Simulation summary

According to BEEF-vdW, the (10-10) HfAgZn surface (P-62m) (13.4-Å-thick slab) has a work function of 4.3 eV.

At the DFT-HSE06 level, a (101)-cut slab of NiAu2Zn3 (thickness t ≈ 9 Å (ordered-cell indices), Pt substitution at the outermost Au sites) (remark: doubtful) shows a work function of 4.6 eV.